DFT results

| crystal | symmetry | system | theory | remark | result |
|---|---|---|---|---|---|
| orthorhombic Sc₂InAl₂N₅(010) | No. 44 | film 4.4 angstroms in thickness | r2SCAN | - | E_vac − E_VBM 4.22 eV |
| monoclinic W₅S₇Se₃ | No. 8 | freestanding sheet, 1L | rVV10 | - | hole effective mass (harmonic mean over directions) 0.445 mₑ |
| tetragonal SrNi₄P₂(001) | No. 136 | film 3.5 angstroms in thickness | r2SCAN | doubtful | average DOS within approximately ±0.2 eV of the Fermi level 0.787 states/eV per atom |
| cubic Mn₂CoAl | No. 216 | - | vdW-DF2 | doubtful | maximum spin magnetic moment on a single atom 2.663 μB |
| Mo2Ru5 | R-3m | - | r2SCAN | - | length of lattice vector a 2.713 Å; lattice parameter c 46.66 Å |
| ε-FeSi | P213 | Ti substituting for Fe, 25% Ti | r2SCAN | - | length of lattice vector a 4.539 Å; average of the 13 shortest interatomic distances from the doping site 2.607 Å; lattice volume change on a per-atom basis 9.543 % |
| orthorhombic W₄RuIr₃ | No. 42 | - | PBEsol | - | formation energy from the elements -0.23 eV atom⁻¹ |
| hexagonal In₂AlAs₃(101̄0) | No. 186 | film 3.6 angstroms in thickness | HSE06 | - | E_vac − E_VBM 5.54 eV |